Simulation summary

formula; space group; case; theory; remark; result; expt.
B3 AlAs; -; Br-for-As substitution, 1/27 substitution; DFT-PBEsol; doubtful; substitution energy 1.76 eV; -
Y2TiPd9; P4/mmm; neutral Pd vacancy (site 2 of 4), 24-atom cell; DFT-r2SCAN; -; density of states within about 0.4 eV of the Fermi energy 0.379 states/eV per atom; -
tetragonal LaYCu2O2Te2; P4mm, no. 99; neutral oxygen vacancy (VO), calculated in a cell of 32 atoms; vdW-DF-cx; -; "calculated largest gap near EF 0.559 eV; calculated electronic gap between occupied and empty levels 0.559 eV"; -
PdCo3SiGe3; Cm; -; DFT-PBEsol; -; incompressibility 169 GPa; -
orthorhombic Ag2SiTe3 (010); Imm2, no. 44; 6.5 Å thick; HSEsol+SOC; -; calculated direct band gap 0.248 eV; -
tetragonal TiNbMo2; P4/mmm, no. 123; lead atom occupying a molybdenum lattice site (PbMo), substituted fraction x = 1/16; AM05; -; density of states within about 0.4 eV of the Fermi energy 1.063 states/eV per atom; -
tetragonal Mg5AgSn4 (110); P4/mmm, no. 123; 9.4 Å thick; DFT-HSE06; doubtful: it includes the strain energy of another functional's geometry; E_surf 0.52 J m-2; -
2H delafossite AgAlO2; -; vanadium atom occupying a silver lattice site, substituted fraction x = 1/8; r²SCAN+rVV10; -; "total spin moment ms of the cell 3.962 Bohr magnetons; maximum local spin moment 2.340 Bohr magnetons"; -
hexagonal BaMg6Ga4; P-6m2, no. 187; neutral gallium vacancy (VGa) (9-fold site), pure-element reservoirs, 33-atom supercell; MACE-MPA-0 (machine-learned potential); -; defect formation enthalpy ΔHf 1.25 eV; -
AuAg3In8; Pm-3m; (111) surface, 3.8 Å film; DFT-HSE06; doubtful; density of states within about 0.2 eV of the Fermi energy 0.517 states/eV per atom; -
La2Au3Al4Ge; P-4m2; neutral La interstitial, 30-atom cell; r²SCAN+D3(BJ)+SOC; -; density of states within about 0.4 eV of the Fermi energy 0.324 states/eV per atom; -
tetragonal NbV4Fe5; P4/mmm, no. 123; ruthenium atom occupying an iron lattice site (Ru_Fe) (14-fold site), substituted fraction x = 1/20; DFT-r2SCAN; doubtful; substitution energy -0.44 eV; -
MnCu2Ga; Fm-3m; (110) surface, 4.1 Å film; DFT-PBEsol; -; "density of states within about 0.2 eV of the Fermi energy 0.529 states/eV per atom; maximum local spin moment 3.799 Bohr magnetons"; -
TaW2MoN4; P-6m2; C substituting for N (next to 3 Mo and 3 W), 1 in 16; DFT-HSE06; -; density of states within about 0.4 eV of the Fermi energy 0.244 states/eV per atom; -
C40 TaSi2 (11-20); -; 5.6 Å thick; DFT-r2SCAN; -; calculated bandgap energy 0.00 eV; bulk TaSi2 (P6222): band gap = 0 eV (a metal, no gap)
cubic B4AsP3; P-43m, no. 215; -; r²SCANh; -; calculated bandgap energy 1.90 eV; -
monoclinic AsS; C2/m, no. 12; bromine atom occupying a sulfur lattice site (BrS), substituted fraction x = 1/24; HSE06+D3(BJ); -; substitution energy 1.37 eV; -
orthorhombic Ru3Ir (100); Pmmn, no. 59; 4.3 Å thick; DFT-HSE06; doubtful: it includes the strain energy of another functional's geometry; E_surf 2.82 J m-2; -
monoclinic Hf4Nb2C3N3; P2/m, no. 10; -; DFT-HSE06; -; density of states within about 0.4 eV of the Fermi energy 0.228 states/eV per atom; -
tetragonal ordered Zr0.5Ti0.5Fe; P4/mmm, no. 123; niobium atom occupying a titanium lattice site (NbTi), substituted fraction x = 1/8; DFT (LDA); -; density of states within about 0.4 eV of the Fermi energy 0.784 states/eV per atom; -
stannite Cu2HgSiTe4; -; -; DFT-r2SCAN; -; "a 6.148 Å; lattice constant c 11.85 Å"; a = 6.092, c = 11.831 Å (tetragonal)
orthorhombic ZnCrAlS4; Imma, no. 74; silicon atom occupying an aluminum lattice site (SiAl), substituted fraction x = 1/4; DFT-PBEsol; -; substitution energy 1.66 eV; -
Pt5Sn2; P4/mmm; Bi substituting for Sn (12-fold site), 12.5% Bi; rev-vdW-DF2; -; density of states within about 0.4 eV of the Fermi energy 0.323 states/eV per atom; -
LiAg2SbSe4; I-4; Au substituting for Ag (site 2 of 2), 1 in 8; evGW0@r²SCAN; doubtful; calculated largest gap near EF 0.769 eV; -